Computed values

With r2SCAN+rVV10, we obtain for polar Pca2₁ HfO2 containing Sr on 3.12% of cation sites together with compensating O-site vacancies on 1.56% of O sites ((111) film at -1% biaxial strain, one quasi-random Hf31SrO63 cell) an average effective coordination number of Sr of 6.3, a mean bond length of strontium atoms of 2.428 Å, an average effective coordination number of Hf of 6.7, a mean bond length of hafnium atoms of 2.122 Å, an average effective coordination number of O of 3.4 and a mean bond length of oxygen atoms of 2.123 Å.
With HSE06, we obtain for a-HfO2/a-InGaZn4O7 interface with a nearby oxygen vacancy (2.0 Å into the amorphous InGaZn4O7 from interface 2, at a site bonded to 1 Ga + 1 In + 2 Zn) (remark: one site in one model; one charge is only metastable; the glass itself may hold the carrier; the defect moves or rebonds away from this site; includes a wider rearrangement of the stack; a lower structure may be missing; this method missed its lab check; includes rebonding) a configuration-coordinate difference ΔQ between the +2 and 0 charge states of 34.0 amu^½ Å.
With r2SCAN+rVV10, we obtain for anatase TiO2 with 1 Nd for Ti and 1 F for O in 8 formula units (lowest arrangement found, stress-free, space group Cm) (remark: not checked against measurements; its symmetry isn't settled) an effective CN of Nd atoms of 5.7, a largest neodymium shift from the ideal position of 0.10 Å, a largest oxygen shift from the ideal position of 0.60 Å and a largest fluorine shift from the ideal position of 0.81 Å.
Calculations on rock-salt MgO with 2 Be for Mg in 16 formula units (one quasi-random cell, (111) film at -1% biaxial strain, space group P1) with r2SCAN+rVV10 (remark: not checked against measurements) yield an avg. bond distance for Be of 1.634 Å, a shortest Be–X bond (X = any bonded atom) of 1.597 Å, an effective CN of Be atoms of 3, a largest beryllium shift from the ideal position of 0.74 Å, an avg. bond distance for Mg of 2.072 Å and a shortest Mg–X bond (X = any bonded atom) of 1.982 Å.
With rev-vdW-DF2//r2SCAN+rVV10, we obtain for the removal of one surface atom as H2O(g) on wurtzite ZnO(0001) hydroxylated with 5.6 bridging OH per nm², after adsorption of 3.7 HF per nm² (1.08 nm² cell) (remark: not checked against measurements; a rebuilt layer, which a real surface needn't reach; an upper bound; the polar slab has an unscreened field) an energy cost of removal at the easiest site found, with any ligands abstracted from the surface of 1.29 eV.
Calculations on the adsorbed product of the step O-H* + O-Ti(NMe2)3* → (O)2Ti(NMe2)2* + HNMe2 (earlier: Ti(NMe2)4 binds at O-H and loses NMe2 as HNMe2) on hydroxylated anatase TiO2(001), with 4.7 terminal OH per nm² (coverage 0.78 per nm²) with r2SCAN on r2SCAN+rVV10 geometries (remark: the real surface's full reconstruction is left out; the product may have lower forms) yield a ΔVL on adsorption with respect to the adsorbate-free substrate of -1.00 eV.
Calculations on polar orthorhombic (Pca21) ZrO2 with La on 6.25% of the cation sites, Gd on 6.25% of the cation sites and compensating vacancies on 3.12% of the O sites (stress-free, one quasi-random Zr28La2Gd2O62 cell) with HSE06 (remark: not checked against measurements; the polar phase is strongly distorted; uncertain, as one strain is very soft) yield a polycrystalline bulk modulus in the Hill approximation of 195 GPa and a Hill-averaged shear modulus of 79 GPa.
With r2SCAN, we obtain for an O atom (bonded to 4 Zn; 2.58 Å from the defect) at an O vacancy holding one H (charge +1; as H on metal; the missing O was bonded to 1 In and 3 Zn; nearest metals Zn at 1.9 Å, In at 2.1 Å, Zn at 2.3 Å, Zn at 2.8 Å and Zn at 3.2 Å) in amorphous ternary oxide containing indium and zinc in a mole ratio of 1 to 3 (remark: not checked against measurements; a learned potential made the glass; without the cell's charged background, about 0.2 eV higher per unit of positive charge; with the core hole its sign may differ) an initial-state O 1s core-level binding energy shift relative to the O average in the defect-free film of 0.48 eV and an O 1s binding energy shift without final-state effects, relative to the same atom in the absence of the defect of 0.30 eV.